Calculated properties

Compound & System & Functional & Remark & Quadrupole coupling C_Q of ⁶⁷Zn [MHz] \\
\hline
low-density non-crystalline InGaZnO₄ (mass density 5.53 g/cm³) & Zn atom (bonded to 4 O at 1.92 to 2.25 Å), defect-free, quenched sample 6 & LAK on r2SCAN geometries & such values missed their lab check; a learned potential made the glass & 29.5 \\